DFT results

luzonite-type Ga$_{0.75}$Al$_{0.25}$As, nickel-for-aluminum substitution, alloy with an ordered atomic arrangement
functional: DD-RSH-CAM
nearest-neighbour distance d$_{NN}$ of Ni (neighbour: As), charge 0: 2.46 Å
distance of the Ni atom from the lattice site, charge 0: 0.08 Å
nearest-neighbour distance d$_{NN}$ of Ni (neighbour: As), charge -1: 2.44 Å
distance of the Ni atom from the lattice site, charge -1: 0.11 Å